DFT results

rev-vdW-DF2 gives the band of the O-H stretch of OH bonded to Hf (the 2nd highest in wavenumber of 3 such; one mode per cell) at the reacting site before the step Hf-O-H* + HfCl4 → Hf-O-HfCl3* + HCl (earlier: HfCl4 binds at O-H and loses Cl as HCl, then H2O replaces the grafted group's Cl with OH, releasing HCl (three times)) on alpha-cristobalite SiO2 (101) surface carrying 4.9 × 10¹⁴ single silanols/cm² (1.6 nm² cell) (remark: not checked against measurements) an IR band intensity per simulation cell (electric field along the surface normal) of 0.6 km/mol.
r²SCAN+rVV10 predicts that a substrate-free HfO2 film with a thickness of 8 cation layers, cut parallel to the (001) plane of the polar Pca21 crystal (polar axis c, 1×2 cell, with 1 × (O²⁻ added on the positive face and O²⁻ taken off on the negative face) per 52 Å² cell) (remark: not checked against measurements) has an interlayer separation Δz between cation planes 1 and 2 (plane 1 at the positive polar surface) of 2.552 Å, an interlayer separation Δz between cation planes 2 and 3 (plane 1 at the positive polar surface) of 2.484 Å, an interlayer separation Δz between cation planes 3 and 4 (plane 1 at the positive polar surface) of 2.492 Å, an interlayer separation Δz between cation planes 4 and 5 (plane 1 at the positive polar surface) of 2.515 Å, an interlayer separation Δz between cation planes 5 and 6 (plane 1 at the positive polar surface) of 2.513 Å and an interlayer separation Δz between cation planes 6 and 7 (plane 1 at the positive polar surface) of 2.531 Å.
r²SCAN with HSE06 band edges gives Ag_C in 4H-SiC [P63mc] (on the 2b site with 4 Si neighbours at a mean 1.88 Å, in the growth that favours it most, with chemical potentials relative to the elements of 0 eV for Ag and -0.59 eV for C) (remark: not converged with the cell's size; not checked against measurements) a defect formation energy ΔHD,q (q = +2, EF = EV) of 4.09 eV, a defect formation energy ΔHD,q (q = -1, EF = EV) of 11.08 eV and a defect formation energy ΔHD,q (q = -2, EF = EV) of 14.59 eV.
HSE gives an N vacancy near the interface of Si3N4 on the polar faces of Al0.25Ga0.75N (1.8 Å into the amorphous Si3N4 from interface 2, the N face, (000-1), of Al0.25Ga0.75N against Si3N4, at a site bonded to 3 Si, Fermi level at the VBM of Al0.25Ga0.75N, against N2 molecules) (remark: one site in one model; not checked against measurements) a formation energy, charge state +3 of -2.82 eV, a formation energy, charge state +2 of -1.58 eV, a formation energy, charge state +1 of 0.33 eV and a formation energy, charge state -1 of 5.36 eV.
r²SCAN+rVV10 gives ZnEt2 adsorbed on bare NiSi(010), in the setting Pnma, whose b is the shortest axis (coverage 0.44 per nm², intact) (remark: the thin slab distorts; the surface is metastable, as it has a lower form; at best metastable, as a reacted form is lower in r2SCAN+rVV10) a deformation energy of the surface of 0.27 eV, a ΔE_def of the adsorbate of 1.34 eV, an adsorbate-surface interaction energy E_int at the adsorbed geometry of -3.08 eV and a nonlocal vdW term of the adsorption energy of -0.53 eV.
ωB97M-V//r²SCAN+rVV10 gives the reaction HfI4 → HfI3* + I* on amorphous Al2O3 with 7.2 OH/nm² (1.11 nm² cell) (remark: r2SCAN+rVV10 missed its lab check on barriers; one patch of a glass that a learned potential made; other bonds change too; the slab has a lower form) an ETS − E(separated reactants) of -2.52 eV.
HSE06 + Boltzmann transport with a constant relaxation time gives TiRuSi [Ima2] (r2SCAN structure, axes c < a < b) (remark: the same calculation in r2SCAN missed its lab check on Hall coefficients for a constant mean free path; a component's sign depends on the scattering that is assumed; so anisotropic that a polycrystal's value can lie far from the mean) an ordinary RH at 295 K (H ∥ a, low-field limit, negative if electron-like) of -14.2 ×10⁻¹⁰ m³/C, a normal Hall coefficient at 295 K (low field along b, negative for n-type conduction) of 11.8 ×10⁻¹⁰ m³/C, an ordinary weak-field Hall coefficient at 295 K with the field along the c axis (negative for electron-like carriers) of -7.92 ×10⁻¹⁰ m³/C and an ordinary ⟨RH⟩ (295 K, B → 0, orientation average) of -3.43 ×10⁻¹⁰ m³/C.
harmonic transition-state theory on RPBE//rev-vdW-DF2 predicts that MoO(H2O)(NH)* → MoO(NH)* + H2O* on the Mo/N-terminated β-Mo2N(001) surface has a log10 kf(200 °C) in s⁻¹ of 9.0, a log10 kf(300 °C) in s⁻¹ of 9.8, a log10 kf(400 °C) in s⁻¹ of 10.4 and a log₁₀(k_−1/s⁻¹), reverse step, per site with θ = 1 for each reacting adsorbate, T = 300 °C of 9.8.
r²SCAN gives an O atom (bonded to 4 In; 3.47 Å from the defect) at an O vacancy holding two H (charge +2; as one H on metal and a hydroxyl; the missing O was bonded to 1 In, 1 Ga and 2 Zn; nearest metals Zn at 1.7 Å, Ga at 2.0 Å, Zn at 2.1 Å, In at 3.0 Å and Ga at 3.4 Å) in amorphous InGaZnO_x (In/Ga/Zn molar ratio 3/1/2) (remark: such values missed their lab check; a learned potential made the glass; includes a lasting rearrangement of the glass) a ¹⁷O quadrupolar coupling constant C_Q of 2.42 MHz and an EFG asymmetry parameter η of 0.18.
HISS gives an O vacancy near the interface of amorphous Al2O3 on amorphous InGa3Zn2O8 (5.0 Å into the amorphous InGa3Zn2O8 from interface 2, at a site bonded to 2 Ga + 2 Zn) (remark: one site in one model; a metastable level in HSE06; the glass itself may hold the carrier; the same calculation in HSE06 missed its lab check) a +1/0 trap level above the valence band edge of amorphous InGa3Zn2O8 of 2.89 eV.
r²SCAN + spin-orbit coupling + Boltzmann transport with a constant relaxation time predicts that Hf3Si2 [P4/mbm] (r2SCAN structure) (remark: the same calculation in r2SCAN missed its lab check on Hall coefficients for a constant mean free path; a component's sign depends on the scattering that is assumed) has an ordinary RH at 295 K (H ∥ a, low-field limit, negative if electron-like) of -0.636 ×10⁻¹⁰ m³/C, an ordinary weak-field Hall coefficient at 295 K with the field along the c axis (negative for electron-like carriers) of 1.56 ×10⁻¹⁰ m³/C and an ordinary ⟨RH⟩ (295 K, B → 0, orientation average) of 0.096 ×10⁻¹⁰ m³/C.
TASK on r²SCAN geometries gives heavily doped InGaZnO4 (R3m) in which 1.4×10²¹ antimony atoms per cm³ replace 11.1% of the gallium atoms (crystal with Ga and Zn in separate layers, periodic array of neutral dopants, at the undoped r2SCAN lattice, no spin-orbit coupling) (remark: not checked against measurements) a calculated mean in-gap impurity-band position ⟨EIB⟩ − E_VBM of 1.89 eV, a calculated lowest energy of the dopant-induced band in the gap, referenced to the top of the valence band of 1.51 eV, a calculated maximum energy of the in-gap impurity band (IB), referenced to Ev of 1.99 eV, an occupancy of the in-gap impurity band of 100 %, an in-gap IB weight on Sb of 32 % and a degree of localisation of the in-gap impurity band on the atoms neighbouring Sb of 49 %.